Computed values

formula; symmetry; system; method; remark; result
rhombohedral ordered Sn0.4Si0.6; No. 160; -; DFT-PBEsol; -; volume 25.5 Å³/atom
tetragonal intermetallic AuAg3; No. 139; -3% biaxial strain in (001), no Poisson relaxation; DFT (r2SCAN); -; "mean distance to the nearest neighbour 2.818 Å; shortest distance from Ag to its first shell of neighbours 2.818 Å; longest distance from Ag to its first shell of neighbours 2.861 Å"
BaPtWO6; P312; -; r2SCAN+D3(BJ); without LO-TO splitting; highest zone-center phonon frequency 765 cm-1
rhombohedral intermetallic Ba2Rh2Zn; No. 166; -; HISS; -; lowest optical phonon at the zone centre (negative if imaginary) 24.47 cm⁻¹
monoclinic RbKCaSnO4; No. 10; -3% biaxial strain parallel to (001); DFT-PBEsol; -; "lowest optical phonon at the zone centre (negative if imaginary) 81.53 cm⁻¹; mean electronic relative permittivity 3.715; long-wavelength refractive index (mean over directions) 1.927"
monoclinic SnPbSi2O8; No. 12; in the SnGeSi2O8 lattice; DFT (r2SCAN); -; computed smallest direct gap 3.216 eV
MgPd2In3; P6/mmm; -; vdW-DF-C09; -; density of states within about 0.2 eV of the Fermi level 0.375 states/eV per atom
SrPbSn2O6; R3; -; DFT-PBEsol; -; computed band gap 2.40 eV
MoRu4Co; R3; +0.8% biaxial strain in the (0001) plane; DFT (r2SCAN); -; lowest optical phonon at the zone centre (negative if imaginary) 144.3 cm⁻¹
Rb2ZrClI3Br2; Cm; -; hybrid DFT (HSE06); -; computed band gap 2.96 eV
tetragonal ordered BeSe0.4Te0.6; No. 119; -; DFT (r2SCAN); -; "lattice constant a 3.875 Å; lattice constant c 27.23 Å; density 4.759 g/cm³; mean distance to the nearest neighbour 2.356 Å; shortest distance from Be to its first shell of neighbours 2.293 Å; longest distance from Be to its first shell of neighbours 2.424 Å"
Ni4Zn3Al; I4/mmm; at 5 GPa; HSE03; without LO-TO splitting; highest zone-center phonon frequency 340 cm-1
cubic ZrPtGe (zirconium platinum germanide); No. 216; -; mBJ; -; mean electron effective mass 1.20 m_e
trigonal InMnGaF6 (indium manganese gallium fluoride); No. 149; +1.5% biaxial strain parallel to (0001); PBEsol0; -; lowest optical phonon at the zone centre (negative if imaginary) 51.04 cm⁻¹
monoclinic K2NaH2F; No. 8; -2.4% biaxial strain parallel to (001); DFT-PBEsol; -; volume 17.6 Å³/atom
Ti8Fe2ZnCd; I4/mmm; -0.75% uniaxial strain along [001]; DFT (r2SCAN); -; "density of states within about 0.4 eV of the Fermi level 0.703 states/eV per atom; energy relative to the unstrained cell 0.256 meV/atom; uniaxial stress, positive in tension -0.781 GPa"
tetragonal intermetallic PtAu2In; No. 119; -; HSEsol+SOC; -; computed band gap 0.00 eV
cubic intermetallic CaYPt2; No. 225; -; DFT-PBEsol; -; phonon-limited resistivity at 300 K 6.5 μΩ cm
tetragonal Ag2ZnPbS4 (silver zinc lead sulfide); No. 82; -; DFT (r2SCAN); -; "lattice constant a 5.838 Å; lattice constant c 11.13 Å; density 5.396 g/cm³; mean distance to the nearest neighbour 2.414 Å; shortest distance from Ag to its first shell of neighbours 2.544 Å; longest distance from Ag to its first shell of neighbours 2.547 Å"
Sc2Cu2Zn; Immm; -; DFT (r2SCAN); -; "density of states within about 0.2 eV of the Fermi level 0.756 states/eV per atom; Drude plasma energy (mean over directions) 4.188 eV; resistivity times mean free path, ρλ (mean over directions) 11.44 10⁻¹⁶ Ω m²"
MgZnO2; P-6m2; +2.4% uniaxial strain along [1-100]; DFT (r2SCAN); -; mean transverse strain -0.942 %
rhombohedral Be3CdSeTe3; No. 160; -; DD-RSH-CAM; -; computed smallest direct gap 2.076 eV
tetragonal intermetallic Nb4CuSn; No. 97; -; SCAN+rVV10; -; computed band gap 0.00 eV
orthorhombic TaV2Ge6 (tantalum vanadium germanide); No. 21; -; PET-OMat-S (machine-learned potential); -; lowest optical phonon at the zone centre (negative if imaginary) 101.6 cm⁻¹
monoclinic LuSbI6; No. 5; -; r2SCAN+D3(BJ); without LO-TO splitting; highest zone-center phonon frequency 161 cm-1
monoclinic intermetallic Mg2HfIn; No. 12; -; HSE12s; -; density of states within about 0.4 eV of the Fermi level 0.363 states/eV per atom
tetragonal intermetallic MgTaCu2; No. 123; -; DFT-PBEsol; -; formation energy 0.04 eV/atom
trigonal NbPtS2Se2; No. 164; -; BEEF-vdW; doubtful: it relaxed to a cell whose proportions differ from the given one's by over 8%; volume 23.2 Å³/atom
hexagonal intermetallic LaCd3Al2; No. 191; -; GAM; -; density of states within about 0.2 eV of the Fermi level 0.627 states/eV per atom
monoclinic NaTlCaS2 (sodium thallium calcium sulfide); No. 12; -; DFT-PBEsol; -; formation energy -1.19 eV/atom
W2Nb2Te5Se3; Pm; -; hybrid DFT (HSE06); -; density of states within about 0.4 eV of the Fermi level 0.355 states/eV per atom
NbZr3C2N2; Cmmm; -; BEEF-vdW; -; volume 12.2 Å³/atom